Simulation summary

| Crystal | Symmetry | System | lab value | Functional | Remark | Result |
|---|---|---|---|---|---|---|
| HfNb$_{2}$MoO$_{6}$ | R3, #146 | in the HfV$_{2}$MoO$_{6}$ lattice | - | r2SCAN | doubtful: the cells may be in different spin or electronic states, so their differences needn't come from the stated change | lowest zone-center optical phonon frequency (negative if imaginary) -192.9 cm^-1 |
| SnO$_{2}$ | C2/m, #12 | - | SnO2 (rutile, P42/mnm): highest zone-centre phonon 776 cm⁻¹ (B2g Raman) | PBEsol | without LO-TO splitting | ω$_{max}$(Γ) 724 cm^-1 |
| CaCl$_{2}$ | R$\bar{3}$m, #166 | - | - | HSE06+D3(BJ) | - | max. Γ phonon freq. (computed cell) 297.4 cm^-1 |
| MgCdSe2 | P1 | - | - | DD-r2SCANH | - | calculated bandgap energy 2.87 eV |
| CsZnI$_{3}$ | Cmc2$_{1}$, #36 | at 3 GPa | - | PBEsol | - | lowest zone-center optical phonon frequency (negative if imaginary) 22.26 cm^-1; mean clamped-ion dielectric constant 4.725; n$_{avg}$ (long-wavelength limit, mean over directions) 2.174 |
| ordered Sc$_{0.5}$Ga$_{0.25}$Al$_{0.25}$N | P4mm, #99 | - | - | PBEsol | - | formation energy from the elements -1.35 eV/atom |
| VAu$_{4}$ | I4/mmm, #139 | (001) plane strained biaxially by +3%, remaining dimensions unchanged | - | PBEsol | without LO-TO splitting | ω$_{max}$(Γ) 224 cm^-1 |
| AgBaOH | P4/nmm, #129 | - | - | PBEsol | - | formation energy from the elements -1.16 eV/atom |